| Compound | Theory | Remark | Upper bound on log₁₀(k<sub>∞</sub>/k<sub>coll</sub>) at 100 °C | Upper bound on log₁₀(k<sub>∞</sub>/k<sub>coll</sub>) at 200 °C | Upper bound on log₁₀(k<sub>∞</sub>/k<sub>coll</sub>) at 300 °C | Upper bound on log₁₀(k<sub>∞</sub>/k<sub>coll</sub>) at 400 °C |
|---|---|---|---|---|---|---|
| protonolysis reaction ScCl<sub>3</sub>(g) + CH<sub>3</sub>SH(g) → Sc(CH<sub>3</sub>S)Cl<sub>2</sub>(g) + HCl(g) | collision-limit rate theory on ωB97M-V//ωB97X-D3(BJ) | this method missed its lab check on rates; no saddle was found, and the real rate may be far lower | -10.7 | -8.5 | -7.1 | -6.2 |
| ligand-exchange pathway from ScH<sub>2</sub>Cl + AlH<sub>3</sub> to ScH<sub>3</sub> + AlH<sub>2</sub>Cl in the gas phase | collision-limit rate theory on ωB97M-V//ωB97X-D3(BJ) | not checked against measurements; no saddle was found, and the real rate may be far lower; the pair may be trapped as a complex | -9.2 | -7.3 | -6.0 | -5.1 |
| protolysis CuI + HN(CH<sub>3</sub>)<sub>2</sub> → Cu(N(CH<sub>3</sub>)<sub>2</sub>) + HI (gas phase) | collision-limit rate theory on ωB97M-V//ωB97X-D3(BJ) | this method missed its lab check on rates; no saddle was found, and the real rate may be far lower; the pair may be trapped as a complex | -27.3 | -21.6 | -17.8 | -15.2 |
| protonolysis reaction Al(NH<sub>2</sub>)F<sub>2</sub>(g) + NH<sub>3</sub>(g) → Al(NH<sub>2</sub>)<sub>2</sub>F(g) + HF(g) | collision-limit rate theory on ωB97M-V//ωB97X-D3(BJ) | this method missed its lab check on rates; no saddle was found, and the real rate may be far lower; the pair may be trapped as a complex | -12.8 | -10.1 | -8.3 | -7.0 |
| ligand-exchange pathway from Zr(CH<sub>3</sub>)F<sub>3</sub> + Al(CH<sub>3</sub>)<sub>3</sub> to Zr(CH<sub>3</sub>)<sub>2</sub>F<sub>2</sub> + Al(CH<sub>3</sub>)<sub>2</sub>F in the gas phase | collision-limit rate theory on ωB97M-V//ωB97X-D3(BJ) | not checked against measurements; no saddle was found, and the real rate may be far lower; the pair may be trapped as a complex | -2.6 | -1.8 | -1.3 | -1.0 |
| protonolysis reaction Al(CH<sub>3</sub>O)F<sub>2</sub>(g) + CH<sub>3</sub>OH(g) → Al(CH<sub>3</sub>O)<sub>2</sub>F(g) + HF(g) | collision-limit rate theory on ωB97M-V//ωB97X-D3(BJ) | this method missed its lab check on rates; no saddle was found, and the real rate may be far lower; the pair may be trapped as a complex | -7.1 | -5.9 | -5.0 | -4.5 |
| protonolysis reaction ScBr<sub>3</sub>(g) + CH<sub>3</sub>OH(g) → Sc(CH<sub>3</sub>O)Br<sub>2</sub>(g) + HBr(g) | collision-limit rate theory on ωB97M-V//ωB97X-D3(BJ) | this method missed its lab check on rates; no saddle was found, and the real rate may be far lower; the pair may be trapped as a complex | -1.1 | -1.0 | -0.9 | -0.8 |
| gas-phase protolytic ligand exchange between HfF4 and (CH3)2NNH2 forming Hf(CH3N(CH3)NH)F3 and HF | collision-limit rate theory on ωB97M-V//ωB97X-D3(BJ) | this method missed its lab check on rates; no saddle was found, and the real rate may be far lower | -7.9 | -6.4 | -5.5 | -4.8 |